tetragonal Ti$_2$CS$_2$ [I4/mmm], biaxially strained by +0.5% in the (001) plane; optB88-vdW (remark: doubtful); density of states within about 0.2 eV of the Fermi energy: 0.260 states/eV per atom
Re2S3Te [P3m1], fixed W2S3Te cell; PBE+D3(BJ); density of states within about 0.2 eV of the Fermi energy: 0.707 states/eV per atom; spin polarization near E$_F$: 16.74 %; largest local magnetic moment (spin contribution): 0.444 Bohr magnetons
tetragonal Fe$_5$Pd$_2$PtNi$_2$ [P4mm], at the lattice parameters of Fe$_5$Co$_2$PtNi$_2$; PBEsol; density of states within about 0.2 eV of the Fermi energy: 0.869 states/eV per atom; spin polarization near E$_F$: -63.53 %; largest local magnetic moment (spin contribution): 2.793 Bohr magnetons
TaWCrC [P-3m1]; vdW-DF-cx; density of states within about 0.2 eV of the Fermi energy: 0.798 states/eV per atom
In3GaTe3Se [Immm], +0.8% uniaxial strain along [100]; r2SCAN; density of states within about 0.2 eV of the Fermi energy: 0.399 states/eV per atom; σ (uniaxial, tension positive): 0.655 GPa
monoclinic Pt$_3$PdGeSi$_3$ [Pm]; revTPSS; density of states within about 0.2 eV of the Fermi energy: 0.244 states/eV per atom
trigonal Ga$_2$AlNAs$_2$ [P3m1]; LDA; density of states within about 0.2 eV of the Fermi energy: 0.104 states/eV per atom
LiBe2SiGe [P4/nmm], -1.5% biaxial strain in the (001) plane; r2SCAN (remark: doubtful); density of states within about 0.2 eV of the Fermi energy: 0.193 states/eV per atom
orthorhombic NaLaHf$_2$Te$_6$ [Amm2]; PBE; density of states within about 0.2 eV of the Fermi energy: 0.145 states/eV per atom
orthorhombic CoNi$_2$Si$_6$ [Immm], -2.4% equibiaxial strain in (001), other strain components zero; LDA; density of states within about 0.2 eV of the Fermi energy: 0.126 states/eV per atom; elastic strain energy: 21.33 meV/atom; mean in-plane normal stress in the tension-positive convention: -11.92 GPa
hexagonal GaBNSb [P$\bar{6}$m2]; revPBE; density of states within about 0.2 eV of the Fermi energy: 0.063 states/eV per atom
CdCePd [P-62m], on the lattice of MgCePd; PBEsol; density of states within about 0.2 eV of the Fermi energy: 2.779 states/eV per atom; spin polarization near E$_F$: 59.45 %; largest local magnetic moment (spin contribution): 0.534 Bohr magnetons
orthorhombic LaCoO$_2$Se [Pmm2]; PBEsol; density of states within about 0.2 eV of the Fermi energy: 0.637 states/eV per atom; Hill shear modulus: 45.54 GPa; modulus of elasticity (Hill average): 120.3 GPa; Poisson's ratio from the Hill-averaged bulk and shear moduli: 0.321; longitudinal wave velocity of the polycrystalline aggregate: 5.105 km s⁻¹; v$_t$ (polycrystal): 2.624 km s⁻¹
SnReS2Te2 [P-6m2]; rev-vdW-DF2; density of states within about 0.2 eV of the Fermi energy: 0.571 states/eV per atom; largest local magnetic moment (spin contribution): 0.000 Bohr magnetons
monoclinic NiFe [C2/m], +0.8% uniaxial deformation along [001]; WC; density of states within about 0.2 eV of the Fermi energy: 0.882 states/eV per atom; Fermi velocity averaged over the Fermi surface: 3.011 10⁵ m/s; spin polarization near E$_F$: -60.50 %; largest local magnetic moment (spin contribution): 2.633 Bohr magnetons [experiment: unstrained Fe0.5Ni0.5 (alloy, Fm-3m): ordered moment 2.54 μB (single crystal, for Fe, 300 K, disordered, neutron scattering)]
cubic Nb$_6$CoCu [Pm$\bar{3}$]; revTPSS; density of states within about 0.2 eV of the Fermi energy: 0.960 states/eV per atom
rhombohedral BiRuLa$_2$O$_6$ [R3], pressure: 10 GPa; SCAN; density of states within about 0.2 eV of the Fermi energy: 0.319 states/eV per atom; spin polarization near E$_F$: -99.98 %; largest local magnetic moment (spin contribution): 0.783 Bohr magnetons
trigonal HfZr$_2$CN$_2$ [P$\bar{3}$m1], at the lattice parameters of HfNb$_2$CN$_2$; PBE; density of states within about 0.2 eV of the Fermi energy: 0.267 states/eV per atom
orthorhombic HfZrW$_2$P$_4$ [Pmm2], biaxially strained by -2.25% in the (010) plane; PBEsol (remark: doubtful); density of states within about 0.2 eV of the Fermi energy: 0.132 states/eV per atom
1T-platinum ditelluride; r2SCAN; density of states within about 0.2 eV of the Fermi energy: 0.394 states/eV per atom; Fermi velocity averaged over the Fermi surface: 5.945 10⁵ m/s
tetragonal BaAl$_2$SnO$_6$ [P4/mmm]; RPBE (remark: doubtful); density of states within about 0.2 eV of the Fermi energy: 0.145 states/eV per atom
orthorhombic Ag$_2$AuSn [Pmmn]; PBEsol; density of states within about 0.2 eV of the Fermi energy: 0.293 states/eV per atom
orthorhombic HfTa$_2$Ge$_6$ [C222], biaxially strained by -1% in the (100) plane; optB88-vdW; density of states within about 0.2 eV of the Fermi energy: 0.260 states/eV per atom
trigonal IrCo$_2$Si$_6$ [P$\bar{3}$m1]; PBE; density of states within about 0.2 eV of the Fermi energy: 0.322 states/eV per atom